Calculated properties

TiIn, (001) film, about 10 Å thick ({10-10} on the underlying hexagonal axes), with Cd for the outermost In | HSE06 | magnetic moment 0.79 μB/atom
NbTiSb (No. 107) | PET-MAD-S 1.6 (machine-learned potential) | bulk modulus 137 GPa